Calculated properties

H trapped at a vacancy of Si in Pd2Si (space group P-62m) (the lowest of the inequivalent Si sites, H next to 3 Pd, including the vacancy's formation, H taken from H2 gas, removed Si referred to the pure element) was studied in RPBE on rescaled r²SCAN geometries (remark: not checked against measurements), where its solution energy E_sol excluding zero-point energy equals 2.25 eV and its solution energy E_sol with r²SCAN ZPE equals 2.27 eV.
the gas-phase reaction Co(CO)2(NO)(PH3) → Co(CO)(NO)(PH3) + CO was studied in a collision-limit estimate on PBE0-D3(BJ) (remark: not checked against measurements; the functionals disagree widely), where its log₁₀ of the upper-bound high-pressure-limit rate coefficient in s⁻¹ at 200 °C equals 2.2, its log₁₀ of the upper-bound high-pressure-limit rate coefficient in s⁻¹ at 300 °C equals 5.1 and its log₁₀ of the upper-bound high-pressure-limit rate coefficient in s⁻¹ at 400 °C equals 7.1.
S substitution for Si at the (110) TB in MnP-type NiSi (one solute per 0.68 nm² of GB, occupying the Si site that is most compressed) was studied in DFT (r2SCAN) (remark: not checked against measurements), where its segregation energy E_seg (zero: solute substituting in bulk NiSi, negative: bound) equals 0.19 eV.
a substrate-free Hf0.5Zr0.5O2 film 12 cation layers thick, cut parallel to the (110) plane of the monoclinic P21/c crystal (alternately stacked hafnium and zirconium planes, uncoated) was studied in r²SCAN+rVV10 (remark: this method missed its lab check), where its percent change in the distance between cation planes 1 and 2 with respect to the bulk (counting from the side with the higher vacuum level) equals -16.5 %, its percent change in the distance between cation planes 2 and 3 with respect to the bulk (counting from the side with the higher vacuum level) equals 7.2 %, its percent change in the distance between cation planes 3 and 4 with respect to the bulk (counting from the side with the higher vacuum level) equals -4.4 %, its percent change in the distance between cation planes 4 and 5 with respect to the bulk (counting from the side with the higher vacuum level) equals 1.6 %, its percent change in the distance between cation planes 5 and 6 with respect to the bulk (counting from the side with the higher vacuum level) equals -1.2 % and its percent change in the distance between cation planes 6 and 7 with respect to the bulk (counting from the side with the higher vacuum level) equals 0.7 %.
the gas-phase ion-pair formation e⁻ + SiCl3(OSiH3) → SiCl3⁻ + SiH3O⁺ (rearranged) + e⁻ was studied in B2GP-PLYP-D3(BJ)//ωB97X-D3(BJ) (remark: not checked against measurements), where its 0 K thermochemical threshold energy equals 9.08 eV.
The reaction [C6H5N]H* + HfCl4 → [C6H5N]HfCl3* + HCl at a full inhibitor layer of aniline (bound by aniline → C6H6N* + ½ H2; 4.5 per nm²), less one molecule per cell, on pristine TiN(100) (surface cell area 1.78 nm²) was studied in rev-vdW-DF2//r²SCAN+rVV10 (remark: not checked against measurements; from a constrained structure, not a true saddle; the products lie above the transition state), where its E_TS relative to the separated reactants equals 0.76 eV.
An O atom (bonded to 3 In; to 3 In and 1 Ga without the defect; 3.08 Å from the defect) at an O vacancy (charge +2; the missing O was bonded to 3 In and 1 Zn; nearest metals In at 2.3 Å, In at 2.7 Å, Zn at 2.7 Å, In at 2.8 Å and In at 3.4 Å) in amorphous In-Ga-Zn oxide (In:Ga:Zn = 5:1:3) was studied in LAK on r²SCAN geometries (remark: such values missed their lab check; a learned potential made the glass; includes a lasting rearrangement of the glass), where its C_Q(¹⁷O) equals 4.33 MHz.
Within r²SCAN+rVV10, the reaction SiH2* → SiH* + H* (decomposition of an adsorbed fragment; the group's H moves to a surface Ge atom that is bonded to its site) bridging neighbouring atoms of two dimers in one row (Ge and Ge) on (001)-(2×1) surface of Si with a Ge surface layer one atom thick, clean away from the reaction site (2.36 nm² supercell) (remark: the reference surface relaxed to a lower form) is found to have a r(H-Ge), bond formed, in the product geometry of 1.54 angstrom.
a Si dangling bond (three Si back bonds) near the interface of HfO2/SiO2/Si(001) (0.6 Å into the Si from interface 4, the lower (001) face of Si against SiO2, total charge 0, reaction: Si• + H2O → Si-OH + H) was studied in HISS + transition-state theory with a kT/h prefactor (remark: one path at one site in one model; the released atom ends up bonded, not free; not checked against measurements), where its log10(k_forward [s⁻¹]), ZPE included, at 125 °C equals -1.5, its log10(k_forward [s⁻¹]), ZPE included, at 400 °C equals 4.6, its log10(k_rev/s⁻¹) with zero-point energy correction at 125 °C equals 0.8 and its log10(k_rev/s⁻¹) with zero-point energy correction at 400 °C equals 6.0.
The reaction GeH3C4H9(g) → GeH2C4H9* + H* (dissociative adsorption) at two neighbouring rebonded atoms at a step's foot (bare Si and bare Si) on otherwise H-covered Si(001)-2×1 with rebonded SB steps (4.73 nm² cell) was studied in rev-vdW-DF2//r²SCAN+rVV10 (remark: r2SCAN+rVV10 missed its lab check on barriers; the saddle may be that of another motion), where its energy barrier measured from the adsorbed state equals 0.14 eV, its E_TS relative to separated reactants equals -0.68 eV, its ΔE‡_rev equals 2.14 eV and its overall kinetic barrier (largest cumulative energy climb between any state and a later one) equals 0.14 eV.
the sublimation 2 ZnCl2(s) → Zn2Cl4(g) (framework structure, space group I-42d, 2 formula units per primitive cell) was studied in r²SCAN-D4//rev-vdW-DF2 (remark: the same calculation in rev-vdW-DF2 missed its lab check on differences between like compounds), where its static energy of sublimation ΔE_sub, phonons and molecular vibrations excluded equals 205.1 kJ mol⁻¹ and its latent heat of sublimation at 298 K equals 200.2 kJ mol⁻¹.
Within r²SCAN+rVV10, zinc blende AlN co-doped with 25% Mg and 8.33% Mo on the cation sites (zero pressure, one Al32Mg12Mo4N48 SQS) is found to have a volume per cation site of 22.44 Å³.
A Gd dopant on a Si site (Gd_Si) in β-trisilicon tetranitride was studied in DFT (r2SCAN), where its minimum Gd–N interatomic distance in charge state 0 equals 2.21 angstrom, its Δr(Gd) from the lattice site, q = 0 equals 2.15 angstrom, its minimum Gd–N interatomic distance in charge state -1 equals 2.13 angstrom and its Δr(Gd) from the lattice site, q = -1 equals 0.18 angstrom.
Within ωB97M-V//r²SCAN+rVV10 with a CCSD(T) cluster correction, the reaction O-H* + AlMe2(OiPr) → O-AlMe(OiPr)* + CH4 (first ligand exchange) on amorphous SiO2 with 4.1 OH/nm² (1.45 nm² supercell) (remark: not checked against measurements; includes a rearrangement after desorption; one patch of a glass that a learned potential made; the reference surface relaxed to a lower form) is found to have a desorption energy of the gaseous product of -0.76 eV.
A Bi dopant on a C site (Bi_C) in 3C-carborundum (space group F-43m) (1E20 defects/cc, defect charge +1, free-carrier scattering off) was studied in HSE06 (partly with r²SCAN force constants) + T-matrix and Boltzmann transport (remark: the same calculation in r2SCAN missed its lab check on dopants that give free carriers; the defect's scattering is probably a little low), where its average defect scattering rate of 2 THz phonons from the force-constant difference alone equals 0.097 ns⁻¹, its average defect scattering rate of 3 THz phonons from the force-constant difference alone equals 0.56 ns⁻¹, its average defect scattering rate of 4 THz phonons from the force-constant difference alone equals 2.2 ns⁻¹, its average defect scattering rate of 6 THz phonons from the force-constant difference alone equals 23 ns⁻¹, its average defect scattering rate of 8 THz phonons from the force-constant difference alone equals 200 ns⁻¹ and its average defect scattering rate of 12 THz phonons from the force-constant difference alone equals 100 ns⁻¹.
the reaction cyclo[C(CH2CH3)(Si)CHCHCHCH]* → (EtCp)* + Si* on Si-terminated IrSi(011) (axes b < a < c) was studied in rev-vdW-DF2 (remark: this method missed its lab check), where its reaction barrier measured from the adsorbed reactant equals 0.47 eV.
the reaction Cu(hfac)* → Cu* + hfac* on Cu(111) (hfac: hexafluoroacetylacetonate) was studied in rev-vdW-DF2 (remark: this method puts whole depositions too far uphill), where its surface reaction energy ΔE, each adsorbate in its own cell equals 0.62 eV.
an isolated system of one neutral molybdenum atom and one neutral hafnium atom (lowest state identified, atoms colliding head-on, vs. initial relative kinetic energy) was studied in scalar-relativistic Hartree-Fock (remark: not checked against measurements; lacks spin-orbit coupling, which matters here), where its closest-approach distance at 3 eV equals 2.005 angstrom, its closest-approach distance at 10 eV equals 1.666 angstrom, its closest-approach distance at 30 eV equals 1.420 angstrom and its closest-approach distance at 100 eV equals 1.160 angstrom.
Within scalar-relativistic r²SCAN, an isolated system of one neutral carbon atom and one neutral magnesium atom (lowest electronic state identified) is found to have a gap from the lowest to the next electron configuration found with the atoms 0.8 Å apart of 0.10 eV, a gap from the lowest to the next electron configuration found with the atoms 0.9 Å apart of 0.23 eV, a gap from the lowest to the next electron configuration found with the atoms 1 Å apart of 0.13 eV, a gap from the lowest to the next electron configuration found with the atoms 1.1 Å apart of 0.13 eV, a gap from the lowest to the next electron configuration found with the atoms 1.2 Å apart of 0.53 eV and a gap from the lowest to the next electron configuration found with the atoms 1.3 Å apart of 0.26 eV.
cubic Li2RhGa (space group F-43m) was studied in hybrid DFT (HSE06) (remark: not checked against measurements), where its Sharvin conductance per unit area through the (001) plane equals 0.820 ×10¹⁵ S/m², its Sharvin conductance per unit area through the (110) plane equals 0.771 ×10¹⁵ S/m², its Sharvin conductance per unit area through the (111) plane equals 0.775 ×10¹⁵ S/m² and its orientation-averaged ballistic conductance per unit area equals 0.792 ×10¹⁵ S/m².
the reaction Ta(CH3)2Cl2* → Ta(CH3)2Cl* + Cl* on Al-terminated Al3Ta(110) was studied in RPBE//rev-vdW-DF2 (remark: this method puts whole depositions too far uphill), where its surface reaction energy ΔE, each adsorbate in its own cell equals 0.13 eV.
*Mo(NH3)Cl4 → *Mo(HCl)(NH2)Cl3 on β-Mo2N(001) (Mo/N termination) was studied in r²SCAN+rVV10//rev-vdW-DF2 (remark: this method puts whole depositions too far uphill; may include the slab's own magnetism), where its surface reaction energy ΔE, each adsorbate in its own cell equals 1.29 eV.
F at a subsurface interstitial site of the Al/Ir-terminated IrAl(110) surface (F adlayer at 9.8 at./nm² (5 at./cell), most weakly held atom buried at its energetically preferred site 2.15–4.3 Å down, rest of the layer still on the surface) was studied in BEEF-vdW on rescaled rev-vdW-DF2 geometries (remark: the same calculation in rev-vdW-DF2 missed its lab check on pure metals; the layer reconstructs the surface, and other reconstructions may be lower; a whole plane shifted sideways, so it may depend on the slab's size; metastable, as a structure with a displaced host atom lies over 1 eV lower), where its energy with respect to surface-adsorbed F equals 4.83 eV.
N_O in amorphous In-Ga-Zn-O (In:Ga:Zn = 2:1:1) (O site originally coordinated by two Ga at 1.86 and 1.90 Å and one In at 2.05 Å) was studied in hybrid DFT (HSE06) (remark: a learned potential made the glass; not checked against measurements, and a related check on crystals missed; one site in one model), where its (+1/-1) transition level above the valence band equals 1.78 eV.